Task: estimate the r²SCAN result for L12 HfAl3.
Answer: resistivity rise at 300 K 0.39 % per K, resistivity at 77 K 0.99 μΩ cm, resistivity of 8nm wire along best of three axes at 300 K 19 μΩ cm, current weighted mean free path at 300 K 11 nm, Drude lifetime at 300 K 11 fs and electronic thermal conductivity by Wiedemann Franz at 300 K 89 W/(m K)

Q: What does r²SCAN give for half-Heusler ZrRuSb?
A: The resistivity rise at 300 K is 0.36 % per K, the resistivity at 77 K is 11 μΩ cm, the resistivity of 8nm wire along best of three axes at 300 K is 75 μΩ cm, the current weighted mean free path at 300 K is 1.8 nm, the Drude lifetime at 300 K is 4.6 fs and the electronic thermal conductivity by Wiedemann Franz at 300 K is 12 W/(m K).

Task: estimate the r²SCAN result for CaPdIn4 in Cmcm.
Answer: resistivity rise at 300 K 0.34 % per K, resistivity at 77 K 3.3 μΩ cm, resistivity of 8nm wire along best of three axes at 300 K 27 μΩ cm, current weighted mean free path at 300 K 11 nm, Drude lifetime at 300 K 11 fs and electronic thermal conductivity by Wiedemann Franz at 300 K 46 W/(m K)

Task: estimate the r²SCAN result for Ho3Pd4Ge4 in Immm.
Answer: resistivity rise at 300 K 0.35 % per K, resistivity at 77 K 14 μΩ cm, resistivity of 8nm wire along best of three axes at 300 K 68 μΩ cm, current weighted mean free path at 300 K 3.4 nm, Drude lifetime at 300 K 7.0 fs and electronic thermal conductivity by Wiedemann Franz at 300 K 9.9 W/(m K)

Q: What does PBEsol with spin–orbit coupling give for ScIr2In in P4/mmm?
A: The resistivity rise at 300 K is 0.35 % per K, the resistivity at 77 K is 2.3 μΩ cm, the resistivity of 8nm wire along best of three axes at 300 K is 19 μΩ cm, the current weighted mean free path at 300 K is 27 nm, the Drude lifetime at 300 K is 44 fs and the electronic thermal conductivity by Wiedemann Franz at 300 K is 57 W/(m K).

Task: estimate the r²SCAN result for HfTi3N4 in Cmmm.
Answer: resistivity rise at 300 K 0.42 % per K, resistivity at 77 K 2.2 μΩ cm, resistivity of 8nm wire along best of three axes at 300 K 26 μΩ cm, current weighted mean free path at 300 K 3.3 nm, Drude lifetime at 300 K 4.5 fs and electronic thermal conductivity by Wiedemann Franz at 300 K 33 W/(m K)

Task: estimate the r²SCAN result for Ni2ZnGe in Fm-3m.
Answer: resistivity rise at 300 K 0.35 % per K, resistivity at 77 K 3.0 μΩ cm, resistivity of 8nm wire along best of three axes at 300 K 27 μΩ cm, current weighted mean free path at 300 K 6.3 nm, Drude lifetime at 300 K 6.7 fs and electronic thermal conductivity by Wiedemann Franz at 300 K 49 W/(m K)

Q: What does r²SCAN give for Sc2MgIr4Ga in P4/mmm?
A: The resistivity rise at 300 K is 0.36 % per K, the resistivity at 77 K is 1.0 μΩ cm, the resistivity of 8nm wire along best of three axes at 300 K is 14 μΩ cm, the current weighted mean free path at 300 K is 24 nm, the Drude lifetime at 300 K is 28 fs and the electronic thermal conductivity by Wiedemann Franz at 300 K is 120 W/(m K).